DFT results

With r2SCAN on HSE06 geometries, we obtain for a tantalum–oxygen defect pair (Ta_Zr–Oᵢ) in monoclinic O₂Zr (charge 0, spin 1/2, about C1 symmetry, nucleus: Zr with 8 O at 2.05 to 2.39 Å, 2.19 Å from the atom with the most spin) (remark: this charge is never the stable one; the isotropic part is numerically unsure by about 3 MHz; the isotropic part lacks core polarization; in a test radical the isotropic part was over 25% off the all-electron value) a ⁹¹Zr isotropic hyperfine coupling constant of 10.8 MHz.
Calculations on an aluminum–tantalum defect pair (Al_Hf–Ta_Hf) in ordered Hf₀.₅Zr₀.₅O₂ [Pc] (polar orthorhombic phase, Hf and Zr in alternate (001) planes, charge -1, spin 1/2, about C1 symmetry, nucleus: Zr with 7 O at 2.02 to 2.31 Å, 3.43 Å from the atom with the most spin) with r2SCAN on HSE06 geometries (remark: hardly checked against measurements for such a metal; the isotropic part is numerically unsure by about 3 MHz; the isotropic part lacks core polarization; in a test radical the isotropic part was over 25% off the all-electron value) yield a ⁹¹Zr isotropic hyperfine coupling constant of -4.99 MHz.